First-principles data

At the r2SCAN shifted to the HSE06 gap level, TlNbB2O6 (space group Pna21, #33) shows an energy at which direct absorption first reaches 1 per micrometre of 4.94 eV, a calculated absorption onset relative to the band gap of 0.14 eV, an energy at which direct absorption first reaches 10 per micrometre of 5.33 eV, an absorption coefficient at 589 nm from direct transitions of 0.00 per μm and a limiting efficiency of a 0.5-micrometre-thick solar cell based on the direct absorption spectrum of 0.0 %.
According to r2SCAN meta-GGA, Ca3Pt4Ge4 (space group Immm, #71) has a CIE L* of 77, a color coordinate a* of -2, a CIE b* of 4 and a chroma C* of 4.
According to r2SCAN meta-GGA, Zr2Ni9Sn (space group P4/mmm) has an unscreened intraband plasma energy of 1.97 eV, a lowest principal unscreened plasma frequency of 1.13 eV, a position of the lowest plasmon resonance of 15.43 eV, a LSPR quality factor −ε′/ε″ (λ = 633 nm) of 0.19, a solar-weighted absorptance of an optically thick sample of 38 % and a T_vis of a 10 nm film of 17 %.
At the r2SCAN + SOC level, ScTiFe2 (space group P4/mmm) shows a MCA constant of 0.19 MJ/m³, an anisotropy energy E_ani of 0.037 meV per magnetic atom, a μ₀H_K of 1.0 T, a magnetic hardness parameter √(K/(μ₀M_s²)) of 1.05, a BH_max limit of 44 kJ/m³ and a spin magnetization of 0.47 T.
At the r2SCAN meta-GGA level, TiTa2Pd (space group P4mm, #99) shows a mean Ti Bader volume of 11.1 Å³, a mean Ta Bader volume of 17.8 Å³ and a mean Pd Bader volume of 20.6 Å³.
At the r2SCAN meta-GGA level, La6RhZn5 (space group Immm, #71) shows a La–Rh nearest-neighbor distance of 3.07 Å and a La–Zn nearest-neighbor distance of 3.16 Å.
According to r2SCAN+U, ErVF6 (space group Fm-3m, #225) (remark: 4f levels left out) has an energy above the ground-state hull of 52 meV per atom, a density of 4.06 g cm⁻³ and a total moment (4f moments not included) of 2 μB per formula unit.
At the r2SCAN meta-GGA level, Ba4PdCu3 (space group Pmm2) shows a calculated energy band gap of 0.0 eV.